Calculated properties

r2SCAN gives Hf3Co6B3Si2Ge [Fmm2] a density of states N(E) averaged over approximately EF ± 0.4 eV of 0.436 states/eV per atom and a mixing energy relative to HfCo2BSi and HfCo2BGe in the I4mm structure of 2.992 meV per atom.
r2SCAN predicts that the neutral point defect O_i in Cu2In3Ga intermetallic [P-4m2] (24-atom cell) has a largest displacement of a host atom of 0.432 Å.
TM gives the point defect In_Co in TaCo2 intermetallic [Fd-3m] (1 in 16) (remark: doubtful) a net magnetic moment of the simulation cell (spin only) of 2.51 Bohr magnetons.
PBEsol+D3(BJ) gives the (1 0 0) facet of gallium arsenide (GaAs) [P4_2/mnm] (13.8 Å film) a valence band maximum below the vacuum level of 5.07 eV. In experiments on GaAs (F-43m), the ionisation energy is 5.66 eV (single crystal, (100) face, S-passivated surface, not clean, UPS).
N12 predicts that the neutral point defect V_Zn in Sr2AgZn intermetallic [P4/mmm] (32-atom cell) has a density of states N(E) averaged over approximately EF ± 0.4 eV of 0.759 states/eV per atom.
mBEEF gives Cs2RuF2I2Br2 [Fmmm] a max. atomic spin moment ms of 1.664 Bohr magnetons.
HSE06 predicts that Eu substituting for Al (site 2 of 3) in Ga5Al3N8 [R3m] (11.1% Eu) (remark: doubtful) has a calculated width of the largest electronic gap close to EF of 2.511 eV.
OFR2 predicts that Ba3ScRu2O9 [P-3m1] has a density of states N(E) averaged over approximately EF ± 0.4 eV of 0.508 states/eV per atom and a max. atomic spin moment ms of 1.202 Bohr magnetons.
optB88-vdW predicts that the neutral point defect V_Zr (site 2 of 3) in Zr3TiC2Sn2 [P3m1] (32-atom cell, from the pure elements) (remark: doubtful: it includes the strain energy of another functional's geometry) has an E_f of 3.93 eV.
HSE12 predicts that the (10-10) facet of magnesium ruthenium arsenide (MgRuAs) [P-62m] (17.3 Å film) has a density of states N(E) averaged over approximately EF ± 0.2 eV of 0.286 states/eV per atom.
rev-vdW-DF2 predicts that the point defect P_Se (site 3 of 4) in W3MoS2Se4Te2 [P3m1] (1 in 12) has a substitutional energy of 0.99 eV.
r2SCAN predicts that the point defect Pd_Nb in niobium selenide (Nb3Se4) [P6_3/m] (1 in 12) has a density of states N(E) averaged over approximately EF ± 0.4 eV of 0.369 states/eV per atom.
WC predicts that BaLaZn4 intermetallic [P6/mmm] has a density of states N(E) averaged over approximately EF ± 0.4 eV of 0.770 states/eV per atom.
PBEsol predicts that the point defect Pt_Fe in L12 Fe3Ga (4.17% Pt) has a density of states N(E) averaged over approximately EF ± 0.4 eV of 0.681 states/eV per atom, a spin polarization around the Fermi energy of -25.77 %, a net magnetic moment of the simulation cell (spin only) of 53.53 Bohr magnetons and a max. atomic spin moment ms of 2.427 Bohr magnetons.
r²SCAN+SOC gives potassium silver indium chloride (KAgInCl6) [C2] (remark: doubtful: it includes the strain energy of another functional's geometry) a ΔHf of -1.29 eV atom⁻¹.
r2SCAN predicts that Mg4RhAu2Ag intermetallic [R-3m] has a density of states N(E) averaged over approximately EF ± 0.4 eV of 0.311 states/eV per atom.